Within revTPSS, rutile NbO2 (P42/mnm) is found to have an electronic DOS in a window of about ±0.2 eV centered on the Fermi energy of 0.489 states/eV per atom. Within DFT (r2SCAN), NiVAs$_2$ (Pmn2$_1$) is found to have an electronic DOS in a window of about ±0.2 eV centered on the Fermi energy of 0.356 states/eV per atom, a near-E$_F$ spin polarization of -58.16 % and a maximum local spin moment of 1.173 μ_B. TiNiSi$_4$ (R$\bar{3}$m) was studied in DFT (LDA), where its electronic DOS in a window of about ±0.2 eV centered on the Fermi energy equals 0.347 states/eV per atom. TaN (P6$_3$/mmc) was studied in DFT (r2SCAN), where its electronic DOS in a window of about ±0.2 eV centered on the Fermi energy equals 0.246 states/eV per atom. Within DFT (PBEsol), CaAlMn$_2$Bi$_4$ (Pmm2) (remark: doubtful) is found to have an electronic DOS in a window of about ±0.2 eV centered on the Fermi energy of 0.616 states/eV per atom. Within r2SCAN+rVV10, LiNbSe$_3$ (P4mm) (remark: doubtful) is found to have an electronic DOS in a window of about ±0.2 eV centered on the Fermi energy of 0.117 states/eV per atom. Within PBE+D3(BJ), NbMoSe$_3$Te (P3m1) (+1.6% biaxial strain parallel to (0001)) is found to have an electronic DOS in a window of about ±0.2 eV centered on the Fermi energy of 0.598 states/eV per atom, an energy relative to the unstrained structure of 5.301 meV atom⁻¹ and a ⟨σ$_∥$⟩ (tension positive) of 2.719 GPa. Within LAK, PtCoGeSi (Pmn21) is found to have an electronic DOS in a window of about ±0.2 eV centered on the Fermi energy of 0.177 states/eV per atom. ZrHfC2 (R-3m) (on the lattice of ZrTaC2) was studied in r2SCAN+SOC, where its electronic DOS in a window of about ±0.2 eV centered on the Fermi energy equals 0.121 states/eV per atom. Within DFT (PBEsol), NiCu$_2$Al (P2/m) (+2.4% biaxial strain parallel to (010)) is found to have an electronic DOS in a window of about ±0.2 eV centered on the Fermi energy of 0.444 states/eV per atom, a mean magnitude of the group velocity on the Fermi surface of 5.368 10⁵ m/s, an energy relative to the unstrained structure of 9.123 meV atom⁻¹ and a ⟨σ$_∥$⟩ (tension positive) of 5.327 GPa. CuGeO$_2$ (P4/nmm) was studied in rSCAN, where its electronic DOS in a window of about ±0.2 eV centered on the Fermi energy equals 0.256 states/eV per atom. Ir$_5$PdGe$_2$Si (Amm2) was studied in DFT (r2SCAN), where its electronic DOS in a window of about ±0.2 eV centered on the Fermi energy equals 0.860 states/eV per atom. Within PW91, Ag$_4$AsF (R$\bar{3}$m) (under 10 GPa pressure) is found to have an electronic DOS in a window of about ±0.2 eV centered on the Fermi energy of 0.164 states/eV per atom. antiperovskite Ni$_2$Fe$_2$N (P4/mmm) was studied in DFT (PBEsol), where its electronic DOS in a window of about ±0.2 eV centered on the Fermi energy equals 0.982 states/eV per atom, its near-E$_F$ spin polarization equals -57.38 % and its maximum local spin moment equals 2.137 μ_B. Within optB88-vdW, Hf3CN2 (P-3m1) (-1% uniaxial strain along [0001]) is found to have an electronic DOS in a window of about ±0.2 eV centered on the Fermi energy of 0.257 states/eV per atom. Within r2SCAN+rVV10, ZrPtAs2Br2 (Pm) is found to have an electronic DOS in a window of about ±0.2 eV centered on the Fermi energy of 0.213 states/eV per atom. Within LDA+SOC, Ba2SbI (P4/mmm) (+2.4% biaxial strain in the (001) plane) (remark: doubtful) is found to have an electronic DOS in a window of about ±0.2 eV centered on the Fermi energy of 0.162 states/eV per atom. Within DFT (PBEsol), Ti2WNiSi4 (Pm) (-2.4% biaxial strain in the (001) plane) is found to have an electronic DOS in a window of about ±0.2 eV centered on the Fermi energy of 0.406 states/eV per atom, an energy relative to the unstrained structure of 13.87 meV atom⁻¹ and a ⟨σ$_∥$⟩ (tension positive) of -7.004 GPa. DyNbS$_4$ (I$\bar{4}$m2) was studied in DFT (PBEsol), where its electronic DOS in a window of about ±0.2 eV centered on the Fermi energy equals 1.715 states/eV per atom, its near-E$_F$ spin polarization equals -94.90 % and its maximum local spin moment equals 4.786 μ_B. Within optB88-vdW, TaWS$_4$ (P$\bar{6}$m2) (+1% biaxial strain parallel to (0001)) is found to have an electronic DOS in a window of about ±0.2 eV centered on the Fermi energy of 0.409 states/eV per atom, an energy relative to the unstrained structure of 3.140 meV atom⁻¹ and a ⟨σ$_∥$⟩ (tension positive) of 2.630 GPa. T′-La$_2$CuO$_4$ (I4/mmm) (under uniaxial strain of +1% in the [100] direction) was studied in PBE+D3 (remark: doubtful), where its electronic DOS in a window of about ±0.2 eV centered on the Fermi energy equals 0.137 states/eV per atom. Within DFT (LDA), La$_2$Pt$_3$Pd$_3$ (P$\bar{4}$m2) (+2% biaxial strain in (100), no Poisson relaxation) (remark: doubtful) is found to have an electronic DOS in a window of about ±0.2 eV centered on the Fermi energy of 0.490 states/eV per atom. Ti$_2$TaMoSi$_4$ (Pmm2) (+1.5% biaxial strain in (001), no Poisson relaxation) was studied in WC, where its electronic DOS in a window of about ±0.2 eV centered on the Fermi energy equals 0.487 states/eV per atom. WMoAgAl5 (P4/mmm) (+1.2% biaxial strain in the (100) plane) was studied in optB88-vdW, where its electronic DOS in a window of about ±0.2 eV centered on the Fermi energy equals 0.201 states/eV per atom, its energy relative to the unstrained structure equals 2.828 meV atom⁻¹ and its ⟨σ$_∥$⟩ (tension positive) equals 2.340 GPa. Pb$_2$TiTaO$_6$ (P4/mmm) was studied in SCAN, where its electronic DOS in a window of about ±0.2 eV centered on the Fermi energy equals 0.314 states/eV per atom. Within DFT (PBEsol), VNiSi (F$\bar{4}$3m) is found to have an electronic DOS in a window of about ±0.2 eV centered on the Fermi energy of 1.328 states/eV per atom, a mean magnitude of the group velocity on the Fermi surface of 1.433 10⁵ m/s, a near-E$_F$ spin polarization of 78.36 % and a maximum local spin moment of 0.678 μ_B. Within DFT (LDA), ordered Ta$_{0.75}$Nb$_{0.25}$C (Pmmm) (remark: doubtful) is found to have an electronic DOS in a window of about ±0.2 eV centered on the Fermi energy of 0.304 states/eV per atom. GdMnInO$_4$ (I4mm) was studied in DFT (PBEsol), where its electronic DOS in a window of about ±0.2 eV centered on the Fermi energy equals 0.262 states/eV per atom, its near-E$_F$ spin polarization equals -60.22 % and its maximum local spin moment equals 6.759 μ_B. Within BLYP, cubic perovskite NaSbO$_3$ is found to have an electronic DOS in a window of about ±0.2 eV centered on the Fermi energy of 0.166 states/eV per atom. Mn$_6$IrPd (P$\bar{6}$m2) (+1.6% uniaxial deformation along [0001], cell otherwise fixed) was studied in DFT (PBEsol), where its electronic DOS in a window of about ±0.2 eV centered on the Fermi energy equals 0.794 states/eV per atom. Within rev-vdW-DF2, MnPTe$_3$ (R$\bar{3}$) is found to have an electronic DOS in a window of about ±0.2 eV centered on the Fermi energy of 0.833 states/eV per atom, a near-E$_F$ spin polarization of -55.78 % and a maximum local spin moment of 1.872 μ_B. Within RPBE, rocksalt ZrN is found to have an electronic DOS in a window of about ±0.2 eV centered on the Fermi energy of 0.343 states/eV per atom and a mean magnitude of the group velocity on the Fermi surface of 9.959 10⁵ m/s.